DFT (r2SCAN) gives amorphous Ni57Zn43 (remark: a learned potential made the glass; some cells are partly ordered) a Kubo-Greenwood resistivity at 300 K of 76.0 μΩ cm.
DFT (r2SCAN) predicts that amorphous NiZn alloy (atomic ratio Ni:Zn = 65:35) (remark: a learned potential made the glass; some cells are partly ordered) has a Kubo-Greenwood resistivity at 300 K of 99.7 μΩ cm.
DFT (r2SCAN) predicts that amorphous WNbB alloy (atomic ratio W:Nb:B = 50:12:38) (remark: a learned potential made the glass) has a Kubo-Greenwood resistivity at 300 K of 173 μΩ cm.
DFT (r2SCAN) predicts that amorphous Mo79Ge21 (remark: a learned potential made the glass; some cells are partly ordered) has a Kubo-Greenwood resistivity at 300 K of 144 μΩ cm.
DFT (r2SCAN) gives a-MoZnN (atomic ratio Mo:Zn:N = 57:19:24) (remark: a learned potential made the glass) a Kubo-Greenwood resistivity at 300 K of 194 μΩ cm.
DFT (r2SCAN) gives amorphous Zr50Pt35P15 (remark: a learned potential made the glass) a Kubo-Greenwood resistivity at 300 K of 220 μΩ cm.
DFT (r2SCAN) gives a-MoWB (atomic ratio Mo:W:B = 41:19:40) (remark: a learned potential made the glass) a Kubo-Greenwood resistivity at 300 K of 154 μΩ cm.
DFT (r2SCAN) gives amorphous Cu74Ti26 (remark: a learned potential made the glass; some cells are partly ordered) a Kubo-Greenwood resistivity at 300 K of 166 μΩ cm.